1. Rb3TcH6 (Fm-3m): HSEsol calculated bandgap energy 0.57 eV
2. RbReO4 (I41/a), ε_biax = +3% in the (100) plane: r2SCAN meta-GGA lattice parameter c 13.37 Å, crystal density 4.818 g/cc, ⟨dNN⟩ 1.933 Å, shortest Rb–neighbor distance in the first coordination shell 2.945 Å, longest Rb–neighbour distance in the first coordination sphere 3.010 Å; vs experimental value: unstrained RbReO4 (H0_4, I41/a): density 4.99 g/cm³; unstrained RbReO4 (scheelite, I41/a): a = 5.803, c = 13.167 Å
3. In2AuSb (Amm2): PET-OMat-S (machine-learned potential) (remark: doubtful: it relaxed to a cell whose proportions differ from the given one's by over 8%) lowest optical-branch frequency at the BZ center (negative for an imaginary mode) 31.92 cm^-1
4. NiPd2CuSn4 (C2/m): DFT (PBEsol) cell volume per atom 18.6 Å³ per atom